formula	case	functional	remark	result
a bilayer of WSSe (Se-W-S from the bottom) on WSSe (S-W-Se from the bottom) in AbA BcB stacking	at -2% biaxial strain, sites lettered from the bottom, anions in capitals	rev-vdW-DF2 with spin-orbit coupling	not checked against measurements	valence band edge Ev(K) relative to the vacuum above the top surface -5.743 eV; layer 1 contribution to the VBM (layers counted from the bottom) 1 %; layer 2 contribution to the VBM (layers counted from the bottom) 99 %; conduction-band minimum (CBM) located 0.56 of the way from Γ to K, measured from the upper-surface vacuum level -4.601 eV; proportion of the conduction-band-edge state localised in layer 1 from the bottom 56 %; proportion of the conduction-band-edge state localised in layer 2 from the bottom 44 %
bilayer of GaSe-type GaInS2 (S-In-Ga-S from the bottom) on ZrS2 in AbC AbbA stacking	sites lettered from the bottom, anions in capitals, strained to a common lattice	optB86b-vdW	not checked against measurements	E_VBM − E_vac (top side) -6.166 eV; energy of the conduction band bottom with the top-side vacuum level set to zero -5.033 eV
bilayer of α-In2Se3-type Al2Te3 (fourfold side down) in AbBcA CaAbC stacking	sites lettered from the bottom, anions in capitals	rev-vdW-DF2 with spin-orbit coupling	not checked against measurements; rough, as the gap is nearly or fully closed	vacuum-aligned VBM at Γ (upper-side vacuum) -5.641 eV; layer 1 contribution to the VBM (layers counted from the bottom) 0.00 %; layer 2 contribution to the VBM (layers counted from the bottom) 100 %; conduction-band minimum E_CBM at fractional position 0.91 along Γ→M, with the vacuum level above set to zero -5.636 eV; proportion of the conduction-band-edge state localised in layer 1 from the bottom 96 %; proportion of the conduction-band-edge state localised in layer 2 from the bottom 4 %
parallel two-layer stack with GaS (AbbA) below and MgCl2 (BcA) above	sites lettered from the bottom, anions in capitals, strained to a common lattice	optB86b-vdW	not checked against measurements	E_VBM − E_vac (top side) -6.266 eV; energy of the conduction band bottom with the top-side vacuum level set to zero -3.795 eV
monolayer WSe2 on a polar monolayer of CuBiP2Se6	2×2 on 1×1 cells, the polar layer strained to fit, the polar layer's dipole away from WSe2, which lies on its side without the Cu	r²SCAN+rVV10	not checked against measurements	valence band top relative to E_vac on the upper side, at the folded-zone K point of the supercell -5.349 eV; layer 1 contribution to the VBM (layers counted from the bottom) 0.00 %; layer 2 contribution to the VBM (layers counted from the bottom) 100 %; E_CBM at the supercell Γ point with the upper vacuum level set to zero -4.353 eV; proportion of the conduction-band-edge state localised in layer 1 from the bottom 98 %; proportion of the conduction-band-edge state localised in layer 2 from the bottom 2 %
antiparallel bilayer of CdI2-type ZnBr2 on SnSe2 with AbC BaC stacking	sites lettered from the bottom, anions in capitals, strained to a common lattice	HSE06 on r²SCAN+rVV10 geometries	not checked against measurements	valence-band maximum (VBM) aligned to the vacuum above the slab (at a fraction 0.24 of the Γ→M line) -6.370 eV; layer 1 contribution to the VBM (layers counted from the bottom) 100 %; layer 2 contribution to the VBM (layers counted from the bottom) 0.00 %; M-point conduction-band minimum (CBM) measured from the upper-surface vacuum level -4.953 eV; proportion of the conduction-band-edge state localised in layer 1 from the bottom 99 %; proportion of the conduction-band-edge state localised in layer 2 from the bottom 1 %
antiparallel bilayer of GaSe-type AlS in AbbA BaaB stacking	sites lettered from the bottom, anions in capitals	r²SCAN+rVV10	not checked against measurements	vacuum-aligned VBM (upper-side vacuum as zero, at 0.27 of the Γ-to-K path) -6.226 eV; layer 1 contribution to the VBM (layers counted from the bottom) 50 %; layer 2 contribution to the VBM (layers counted from the bottom) 50 %; M-point conduction-band minimum (CBM) measured from the upper-surface vacuum level -4.146 eV; proportion of the conduction-band-edge state localised in layer 1 from the bottom 50 %; proportion of the conduction-band-edge state localised in layer 2 from the bottom 50 %
bilayer of PtSSe (S-Pt-Se from the bottom) on PtSSe (Se-Pt-S from the bottom) in AcB AcB stacking	sites lettered from the bottom, anions in capitals	rev-vdW-DF2 with spin-orbit coupling	not checked against measurements	vacuum-aligned VBM (upper-side vacuum as zero, at 0.21 of the Γ-to-K path) -4.957 eV; layer 1 contribution to the VBM (layers counted from the bottom) 50 %; layer 2 contribution to the VBM (layers counted from the bottom) 50 %; conduction-band minimum (CBM) located 0.86 of the way from Γ to K, measured from the upper-surface vacuum level -4.550 eV; proportion of the conduction-band-edge state localised in layer 1 from the bottom 50 %; proportion of the conduction-band-edge state localised in layer 2 from the bottom 50 %
single HfS2 sheet placed on a single polar sheet of CuGaP2Se6	√3×√3 on 1×1 cells, rotated by 30°, the polar layer strained to fit, the polar layer's dipole away from HfS2, which lies on its side without the Cu	r²SCAN+rVV10	not checked against measurements	valence band maximum relative to the vacuum above, at Γ in the supercell's folded zone -5.958 eV; layer 1 contribution to the VBM (layers counted from the bottom) 100 %; layer 2 contribution to the VBM (layers counted from the bottom) 0.00 %; conduction-band minimum relative to the vacuum above (M point, folded supercell BZ) -5.122 eV; proportion of the conduction-band-edge state localised in layer 1 from the bottom 2 %; proportion of the conduction-band-edge state localised in layer 2 from the bottom 98 %
4L GaS (AbbA/BccB/CbbC/BaaB)	sites lettered from the bottom, anions in capitals	HSE06 on r²SCAN+rVV10 geometries	not checked against measurements	valence-band maximum (VBM) aligned to the vacuum above the slab (at a fraction 0.04 of the Γ→M line) -6.282 eV; layer 1 contribution to the VBM (layers counted from the bottom) 13 %; layer 2 contribution to the VBM (layers counted from the bottom) 36 %; layer 3 contribution to the VBM (layers counted from the bottom) 37 %; layer 4 contribution to the VBM (layers counted from the bottom) 14 %; M-point conduction-band minimum (CBM) measured from the upper-surface vacuum level -3.739 eV
a CuInP2S6-type monolayer of CuInP2Se6	at -4% biaxial strain, relaxed from a polar start, dipole pointing down	HSE06 on r²SCAN+rVV10 geometries	not checked against measurements; it has no polar well	valence band edge Ev(K) relative to the vacuum above the top surface -5.525 eV; E_CBM at Γ w.r.t. the vacuum above the top surface -3.672 eV
an NbOI2-type monolayer of TaOBrI (Br and I on alternate bridges, with the metals paired across Br)	relaxed from a polar start	PBEsol with spin-orbit coupling	not checked against measurements; it has no polar well	valence band maximum relative to the vacuum above (at X) -5.229 eV; Y-valley conduction band edge Ec relative to the vacuum level on the upper side -4.445 eV
WS2 multilayer of 6 layers in the AbA BcB CaC BcB CaC BcB stacking order	sites lettered from the bottom, anions in capitals	rev-vdW-DF2	not checked against measurements	E_VBM − E_vac (top side) -5.314 eV; energy of the conduction band bottom with the top-side vacuum level set to zero -4.261 eV
AbbA CbA-stacked antiparallel heterobilayer of CdCl2 on GaSe	sites lettered from the bottom, anions in capitals, strained to a common lattice	r²SCAN+rVV10	not checked against measurements	vacuum-aligned VBM (upper-side vacuum as zero, at 0.21 of the Γ-to-K path) -5.951 eV; layer 1 contribution to the VBM (layers counted from the bottom) 97 %; layer 2 contribution to the VBM (layers counted from the bottom) 3 %; E_CBM at Γ w.r.t. the vacuum above the top surface -3.756 eV; proportion of the conduction-band-edge state localised in layer 1 from the bottom 53 %; proportion of the conduction-band-edge state localised in layer 2 from the bottom 47 %
bilayer of GaSe-type In2SSe (S-In-In-Se from the bottom) on InSe in AbbA CbbC stacking	sites lettered from the bottom, anions in capitals, strained to a common lattice	HSE06 on r²SCAN+rVV10 geometries	not checked against measurements	vacuum-aligned VBM (upper-side vacuum as zero, at 0.15 of the Γ-to-K path) -6.139 eV; layer 1 contribution to the VBM (layers counted from the bottom) 60 %; layer 2 contribution to the VBM (layers counted from the bottom) 40 %; E_CBM at Γ w.r.t. the vacuum above the top surface -4.252 eV; proportion of the conduction-band-edge state localised in layer 1 from the bottom 23 %; proportion of the conduction-band-edge state localised in layer 2 from the bottom 77 %
a bilayer of H-WSTe (S-W-Te from the bottom) in AbA BaB stacking	sites lettered from the bottom, anions in capitals	rev-vdW-DF2 with spin-orbit coupling	not checked against measurements; rough, as the gap is nearly or fully closed	vacuum-aligned VBM (upper-side vacuum as zero, at 0.03 of the Γ-to-K path) -3.327 eV; layer 1 contribution to the VBM (layers counted from the bottom) 96 %; layer 2 contribution to the VBM (layers counted from the bottom) 4 %; conduction-band minimum (CBM) located 0.56 of the way from Γ to K, measured from the upper-surface vacuum level -3.341 eV; proportion of the conduction-band-edge state localised in layer 1 from the bottom 5 %; proportion of the conduction-band-edge state localised in layer 2 from the bottom 95 %
HfSSe (S-Hf-Se from the bottom) on ZrS2 bilayer in AbC BcA stacking	sites lettered from the bottom, anions in capitals, strained to a common lattice	HSE06 on r²SCAN+rVV10 geometries	not checked against measurements	vacuum-aligned VBM at Γ (upper-side vacuum) -6.361 eV; layer 1 contribution to the VBM (layers counted from the bottom) 0.00 %; layer 2 contribution to the VBM (layers counted from the bottom) 100 %; M-point conduction-band minimum (CBM) measured from the upper-surface vacuum level -5.176 eV; proportion of the conduction-band-edge state localised in layer 1 from the bottom 83 %; proportion of the conduction-band-edge state localised in layer 2 from the bottom 17 %
single ZrS2 sheet placed on a single polar sheet of CuInP2Se6	√3×√3 on 1×1 cells, rotated by 30°, the polar layer strained to fit, the polar layer's dipole towards ZrS2, which lies on its side with the Cu	rev-vdW-DF2	not checked against measurements; rough, as the gap is nearly or fully closed	E_VBM − E_vac (top side) -5.639 eV; energy of the conduction band bottom with the top-side vacuum level set to zero -5.494 eV
bilayer of GaSe-type GaInS2 (S-Ga-In-S from the bottom) on SnS2 in AbC BccB stacking	sites lettered from the bottom, anions in capitals, strained to a common lattice	rev-vdW-DF2	not checked against measurements	E_VBM − E_vac (top side) -6.683 eV; energy of the conduction band bottom with the top-side vacuum level set to zero -5.813 eV
monolayer NbOClBr in the NbOI2 structure, Cl on the upper side and Br on the lower side	relaxed from a polar start	DFT (r2SCAN)	not checked against measurements	E_VBM − E_vac (top side) -6.327 eV; energy of the conduction band bottom with the top-side vacuum level set to zero -5.213 eV